With r2SCAN+SOC, we obtain for ordered Rb$_{0.5}$K$_{0.5}$ScS$_{2}$ (space group P$\bar{6}$m2, #187) a spin splitting of the valence band of 0.00 meV and a spin splitting of the conduction band of 0.00 meV. With hybrid DFT (HSE06), we obtain for Br$_{6}$CeY (space group C2/m, #12) a calculated band gap of 4.3 eV. Calculations on AsS$_{2}$Sc$_{6}$Te$_{3}$ (space group C2/m, #12) with DFT (r2SCAN) yield a L* of 65, an a* value of 7, a CIELAB b* of 10 and a C* of 12. Calculations on GdPaTe4 (space group Imm2) with r2SCAN+rVV10 yield a nearest-neighbour spacing d(Te–Te) of 3.05 angstrom, a minimum Pa–Te interatomic distance of 3.08 angstrom and a minimum Gd–Te interatomic distance of 3.09 angstrom. With DFT (r2SCAN), we obtain for Ba$_{3}$MgO$_{9}$Ru$_{2}$ (space group P$\bar{3}$m1, #164) an average net Bader charge per Ba atom of 1.59 e, an average net Bader charge per Mg atom of 1.77 e, an average net Bader charge per Ru atom of 2.07 e and an average net Bader charge per O atom of -1.19 e. Calculations on AgMg$_{2}$Rh (space group P4/mmm, #123) with DFT (r2SCAN) yield an average volume per atom of 16 Å3/atom. With r2SCAN+rVV10, we obtain for AuBaNaS$_{4}$Sn (space group I$\bar{4}$, #82) a per-atom electron population of the occupied Ba(5p) states of 6.0, a band center ε_5p − E$_{VBM}$ of occupied Ba states of -13.38 eV, a per-atom electron population of the occupied Au(5d) states of 9.7, a band center ε_5d − E$_{VBM}$ of occupied Au states of -3.52 eV, a per-atom electron population of the occupied Sn(5s) states of 1.2 and a band center ε_5s − E$_{VBM}$ of occupied Sn states of -9.41 eV. Calculations on CNa$_{2}$O$_{7}$PV (space group P2$_{1}$, #4) with hybrid DFT (HSE06) yield a maximum absolute site-projected moment within V spheres of 1.54 μ_B. With r2SCAN shifted to the HSE06 gap, we obtain for ordered ZnSe$_{0.875}$S$_{0.125}$ (space group F$\bar{4}$3m, #216) a long-wavelength limit of the optical refractive index n$_{∞}$ of 2.44, an optical dielectric constant of 5.96, a 589 nm refractive index of 2.60, a threshold energy for direct absorption of 1 per micrometer of 2.50 eV, a calculated E$_{onset}$ − E$_{g}$ of 0.02 eV and a threshold energy for direct absorption of 10 per micrometer of 3.79 eV. With DFT (r2SCAN), we obtain for B$_{4}$Nb$_{3}$Zr (space group Pmm2, #25) a C$_{11}$ of 508 GPa, a C$_{12}$ of 141 GPa, a C$_{13}$ of 126 GPa, a C$_{22}$ of 462 GPa, a C$_{23}$ of 135 GPa and a C$_{33}$ of 427 GPa. With r2SCAN+rVV10, we obtain for As$_{2}$CdK$_{2}$Rb$_{2}$ (space group R$\bar{3}$m, #166) an electron density-of-states effective mass of 0.26 m₀, a conduction band effective density of states N$_{c}$ at 300 K of 3.2e+18 cm⁻³, an energy difference between the first and second conduction bands of 1.89 eV, a hole eff. mass of 2.5 m₀, a valence band DOS mass of 4.9 m₀ and an effective valence band density of states (300 K) of 2.7e+20 cm⁻³. Calculations on CoCr$_{8}$ (space group I4/mmm, #139) with DFT (r2SCAN) yield a largest magnetic moment from the spin density integrated over an atomic sphere of 2.45 μ_B. Calculations on Fe$_{5}$Ti (space group Cmmm, #65) with DFT (r2SCAN) yield an abs. cross section per particle volume (small sphere in water, 400–700 nm) of 12 μm²/μm³ and an abs. cross section per particle volume (small sphere in water, 700–1350 nm) of 5.0 μm²/μm³. With DFT (r2SCAN), we obtain for ordered Hf$_{0.25}$Ti$_{0.75}$Fe (space group P4/mmm, #123) a N_5d(E$_{F}$) of Hf in states/(eV·Hf atom) of 0.11, a N_3d(E$_{F}$) of Ti in states/(eV·Ti atom) of 0.16 and a N_3d(E$_{F}$) of Fe in states/(eV·Fe atom) of 0.13. Calculations on MoO$_{6}$ScW (space group P$\bar{3}$1c, #163) with r2SCAN+U shifted to the HSE06 gap yield a refractive index for 589 nm light polarised normal to the c axis of 2.84 and a refractive index along the c axis at 589 nm of 2.81. With DFT (r2SCAN), we obtain for Ca6CuIn5 (space group Cmmm) a width of the hyperbolic frequency range of 0.00 eV and an average interband ε₂ between 800 and 2500 nm of 17. With DFT (r2SCAN), we obtain for La3PdC (space group C2/m) an average volume per atom of 27 Å3/atom. Calculations on AlCrIrTi (space group F$\bar{4}$3m, #216) with DFT (r2SCAN) yield a plasma frequency of 1.40 eV, a root mean square (RMS) electron velocity on the Fermi surface of 1.21 ×10⁵ m/s, a bulk resistivity × electron mean free path of 32.8 ×10⁻¹⁶ Ω m² and a degree of spin polarization of the current of -100 %. Calculations on AuInPd$_{4}$ (space group C2/m, #12) with DFT (r2SCAN) yield an enthalpy of formation of -0.4 eV/atom. With r2SCAN+rVV10, we obtain for C$_{6}$H$_{6}$Cl$_{3}$N$_{3}$O$_{2}$ (space group P2$_{1}$/c, #14) a mean Bader basin volume V$_{Bader}$ of C of 7.7 Å^3, a mean Bader basin volume V$_{Bader}$ of H of 4.2 Å^3, a mean Bader basin volume V$_{Bader}$ of O of 17.2 Å^3, a mean Bader basin volume V$_{Bader}$ of N of 15.7 Å^3 and a mean Bader basin volume V$_{Bader}$ of Cl of 27.2 Å^3. With DFT (r2SCAN), we obtain for C$_{6}$K$_{2}$N$_{6}$Pt (space group P$\bar{3}$1m, #162) a per-atom electron population of the occupied K(3p) states of 6.0, a band center ε_3p − E$_{VBM}$ of occupied K states of -9.64 eV, a per-atom electron population of the occupied Pt(5d) states of 8.2, a band center ε_5d − E$_{VBM}$ of occupied Pt states of -3.84 eV, a per-atom electron population of the occupied C(2p) states of 2.6 and a band center ε_2p − E$_{VBM}$ of occupied C states of -1.89 eV. With hybrid DFT (HSE06), we obtain for CsRb2TlCl6 (space group R-3) a calculated smallest valence-to-conduction band separation at the same k-point of 4.07 eV, a calculated SOC-corrected band gap of 3.91 eV and a calculated E$_{g}$^dir (with SOC) of 4.06 eV. With hybrid DFT (HSE06), we obtain for Cr$_{3}$Na$_{3}$Se$_{8}$Ti (space group R$\bar{3}$m, #166) a calculated band gap of 1.1 eV. Calculations on CoHf$_{3}$S$_{6}$ (space group R$\bar{3}$, #148) with DFT (r2SCAN) yield a per-atom electron population of the occupied Co(3d) states of 7.7, a band center ε_3d − E$_{F}$ of occupied Co states of -2.15 eV, a per-atom electron population of the occupied Hf(5d) states of 2.8, a per-atom electron population of the occupied S(3p) states of 4.6 and a band center ε_3p − E$_{F}$ of occupied S states of -4.48 eV.